crystal; symmetry; system; functional; remark; result
HfTiPd2W2; Imm2; -; PBEsol; -; lowest optical phonon frequency at Γ (imaginary shown as negative) -32.82 cm^-1
HgTe; P3221, #154; -; optB88-vdW; -; lowest optical phonon frequency at Γ (imaginary shown as negative) 23.33 cm^-1
BaCoCu2O4; P4/mmm; -; r²SCAN; doubtful: the run may have ended in a false, metastable or unconverged electronic or spin state; lowest optical phonon frequency at Γ (imaginary shown as negative) -348.4 cm^-1
Pt8Sn; I4/mmm, #139; -; r²SCAN; -; lowest optical phonon frequency at Γ (imaginary shown as negative) 80.47 cm^-1
NaInSnF6; P312, #149; +0.5% biaxial strain in the (0001) plane; HSE06; -; lowest optical phonon frequency at Γ (imaginary shown as negative) 47.68 cm^-1
KAgF2; P63/mmc, #194; -; r2SCAN+D4; -; "lowest optical phonon frequency at Γ (imaginary shown as negative) 37.13 cm^-1; direction-averaged optical dielectric constant 2.563; long-wavelength refractive index n∞ averaged over polarisation directions 1.601; birefringence (ne − no) -0.033"
BaAgF6; R-3m, #166; -; PBEsol; -; lowest optical phonon frequency at Γ (imaginary shown as negative) -42.00 cm^-1
BaAuIn3; I4mm, #107; +2% biaxial strain in the (110) plane; r²SCAN; -; lowest optical phonon frequency at Γ (imaginary shown as negative) 44.52 cm^-1
InAl4As2Sb3; Cm; +2% uniaxial strain along [010]; PBEsol; -; lowest optical phonon frequency at Γ (imaginary shown as negative) 41.46 cm^-1
Al2AsSb; Pmn21; at 1.5 GPa; r²SCAN; -; "lowest optical phonon frequency at Γ (imaginary shown as negative) 49.04 cm^-1; lattice thermal conductivity (κxx + κyy + κzz)/3 at room temperature 36.23 W/m·K; average lattice thermal conductivity of the isotopically pure crystal at room temperature 36.91 W/m·K"
WTi2VC4; Pmm2, #25; -; PBEsol; -; lowest optical phonon frequency at Γ (imaginary shown as negative) -68.89 cm^-1
TaNiSi; F-43m, #216; at 15 GPa; HSE12s; -; lowest optical phonon frequency at Γ (imaginary shown as negative) 270.2 cm^-1